DFT results

| formula | case | functional | remark | enthalpy at 298 K with respect to the infinitely separated reactants [kJ/mol] |
|---|---|---|---|---|
| reactant complex for gas-phase oxidative addition of HI to Ni(CO)3 to give NiHI(CO)3 | in the singlet electronic state | PBE0-D3(BJ)//ωB97X-D3(BJ) (ωB97X-V for some structures) | not checked against measurements | -30.8 |
| reactant complex of the gas-phase reaction Mo(cyclo[CH2CHCHCHCHCHCH])(CO)2 + HOSiH2OSiH2OH → MoH(cyclo[CH2CHCHCHCHCHCH])(OSiH2OSiH2OH)(CO)2 | singlet; second reactant: a molecular model of a pair of neighbouring silanols; surface modeled: silica | PW6B95-D3(BJ)//ωB97X-D3(BJ) | not checked against measurements | -112.8 |
| gas-phase adduct of WOCl4 with HCOOH preceding protonolysis to WO(HCOO)Cl3 and HCl | in the singlet electronic state | ωB97M-V//ωB97X-D3(BJ) | not checked against measurements | -71.4 |
| reactant complex (RC) for the abstraction SnCl4(g) + SiH3(g) → SnCl3(g) + SiH3Cl(g) | doublet state | r2SCAN-D4//ωB97X-D3(BJ) | not checked against measurements | -16.9 |
| complex of SiH(CH3)3 with AlH2(CH3) formed when Si(CH3)4 and AlH3 exchange ligands in the gas phase | in the singlet electronic state | PW6B95-D3(BJ)//ωB97X-D3(BJ) | not checked against measurements | -40.4 |
| prereactive complex in the gas-phase abstraction reaction of Cl atoms with Al(CH3)2Cl forming Al(CH2)(CH3)Cl and HCl | doublet state | r2SCAN-D4//ωB97X-D3(BJ) | not checked against measurements | -210.6 |
| the product complex of the gas-phase ligand exchange AlF3 + TiCl4 → AlClF2 + TiCl3F | singlet | PBE0-D3(BJ)//ωB97X-D3(BJ) | not checked against measurements | -104.5 |
| an intermediate of the gas-phase reaction RuO4 + Si(NH2)3 → RuO3 + Si(O)(NH2)3 | doublet, with both the old and the new bonds; second reactant: a molecular model of a K centre, which is a threefold Si with an unpaired electron; surface modeled: silicon nitride | ωB97M-V//ωB97X-D3(BJ) | not checked against measurements | -423.1 |
| reactant complex of the gas-phase protolysis MoH2Cp2 + HI → MoHCp2I + H2 | in the singlet electronic state | PBE0-D3(BJ)//ωB97X-D3(BJ) | not checked against measurements | -38.2 |
| post-abstraction complex for IrF6 + SiCl3 → IrF5 + SiCl3F (gas phase) | triplet multiplicity | ωB97M-V//ωB97X-D3(BJ) | not checked against measurements; strong spin-orbit coupling is left out | -442.9 |
| reactant complex (RC) for the insertion reaction TaI5 + SiF2 → Ta(SiF2I)I4 in the gas phase | in the singlet electronic state | PBE0-D3(BJ)//ωB97X-D3(BJ) | not checked against measurements | -39.3 |
| product complex of the gas-phase ligand exchange Cu(acac)2 + SiH2Cl2 → CuH(acac) + SiHCl2OC(CH3)(CHC(CH3)(O)) | doublet; acac: acetylacetonate | r2SCAN-D4//ωB97X-D3(BJ) | not checked against measurements | -2.2 |
| reactant complex of the gas-phase reaction Hf(CH3O)3Cp + Si(O)(OSiH3)2 → Hf(OSi(OSiH3)2(cyclo[CHCHCHCHCH]))(CH3O)3 | singlet; second reactant: a molecular model of a silanone, which is an Si=O; surface modeled: silica | ωB97M-V//ωB97X-D3(BJ) | not checked against measurements | -57.3 |
| complex of PtHF5 with AlH2F formed when PtF6 and AlH3 exchange ligands in the gas phase | triplet multiplicity | PBE0-D3(BJ)//ωB97X-D3(BJ) | not checked against measurements; strong spin-orbit coupling is left out | -666.8 |
| reactant complex of the gas-phase reaction Si(CH3)3(N(CH3)2) + cyclo[OSiH2OSiH2OSiH2] → Si(CH3)3(OSiH2OSiH2OSiH2N(CH3)2) | singlet; second reactant: a molecular model of a siloxane ring of three Si; surface modeled: silica | ωB97M-V//ωB97X-D3(BJ) | not checked against measurements | -24.7 |
| the reactant complex of the gas-phase ligand exchange Rh(CH2CHCH2)(CO)2 + Al(CH3)3 → Rh(CH3)(CO)2 + Al(CH2CHCH2)(CH3)2 | singlet | PBE0-D3(BJ)//ωB97X-D3(BJ) | not checked against measurements | -55.3 |